monoclinic scandium disilicide [C2/m] by GGA-PBEsol -> mean distance from the Si site to its first shell of neighbours 2.416 Å
Si2H8NO2P [P21/c] by HSE06+D3 -> mean distance from the Si site to its first shell of neighbours 1.481 Å